| formula | space group | theory | remark | lowest q = 0 optical phonon frequency ν_opt (minus sign if imaginary) [cm⁻¹] |
|---|---|---|---|---|
| Sr₂TeH₂ | I4/mmm | PET-OMAD-S+D3(BJ) (machine-learned potential) | - | 104.3 |
| Nb₄GeC₂Sb | P-6m2 | PBEsol | - | 90.05 |
| CaAg₂Zn₂ | I4/mmm | PET-MAD-S 1.6 (machine-learned potential) | - | 88.73 |
| Sc₅IrPt₄ | P4/mmm | PET-OMat-S (machine-learned potential) | - | 41.58 |
| Ba₂CdSb₂ | Cmc2₁ | PBEsol | - | 47.25 |
| V₂MoB₄ | Immm | PET-OMat-S (machine-learned potential) | - | 210.8 |
| Sc₄PdZnGa₂ | R-3m | SevenNet-0 (machine-learned potential) | - | 47.25 |
| AuAsTe | P2₁/c | PBEsol | - | 34.65 |
| CoPtNiAl | R3m | EAM (force field) | doubtful: it relaxed to a cell whose proportions differ from the given one's by over 8% | 65.80 |
| BaSr₂Pd₂ | Cmc2₁ | PET-MAD-S 1.6 (machine-learned potential) | - | 34.57 |
| Zr₆Mn₇ | R-3m | MACE-MPA-0 (machine-learned potential) | - | 54.71 |
| SrGeSe₃ | C2/m | PBEsol | - | 45.18 |
| BaNiSb | P2₁3 | PBEsol | - | 45.75 |
| Hf₂ZrS₄Se₂ | Cm | PET-OMat-S+D3(BJ) (machine-learned potential) | - | 54.93 |
| Rh₂B | Pnnm | PET-MAD-S 1.6 (machine-learned potential) | doubtful: it relaxed to a cell whose proportions differ from the given one's by over 8% | 109.8 |
| W7Mo5 | C2/m | PET-OMat-S (machine-learned potential) | - | 98.23 |
| Hf₂ZnIn | P4/mmm | PBEsol | - | 80.98 |
| Fr₂HCl | R-3m | PBEsol | - | 32.73 |
| Hf₂NbVN₄ | Cm | PBEsol | - | 126.9 |
| Pd₃Se | Cmcm | PBEsol | - | 49.65 |
| Y4N2STe2 | C2/m | PET-MAD-S 1.6 (machine-learned potential) | - | 67.24 |
| Cu2SnCl6 | R-3 | vdW-DF-cx | - | 30.65 |
| Ca₂YAu₃ | Cmmm | PET-OMAD-S (machine-learned potential) | - | 36.11 |
| HfZrZn₄ | Immm | PET-OMAD-S (machine-learned potential) | - | 25.96 |
| Hf₂Au₃ | P4/nmm | PBEsol | - | 43.91 |
| Y₂ScRh₃ | Cmmm | PET-OMat-S (machine-learned potential) | - | 83.16 |
| V2MoAu | P4/mmm | PBEsol | - | 119.3 |
| SrCa₃Zn₂ | P4mm | PET-MAD-S 1.6 (machine-learned potential) | - | 46.49 |
| MnFeAl2 | I-4m2 | MACE-MPA-0 (machine-learned potential) | - | 152.1 |
| Ba₃Ag₄Sn₂ | C2/m | r2SCAN | - | 38.45 |
| Ni₂AuCuSn₄ | P-3m1 | PBEsol | - | 68.36 |
| Ti2W2CN | I-4m2 | PBEsol | - | 118.9 |